With r2SCAN meta-GGA, we obtain for B1 YN (+1.6% biaxial strain in the (110) plane, other dimensions held) a lowest zone-centre optic mode frequency (negative when imaginary) of 155.3 cm-1. With DFT-LDA, we obtain for CS2 (P42/mnm) a lowest zone-centre optic mode frequency (negative when imaginary) of 51.89 cm-1.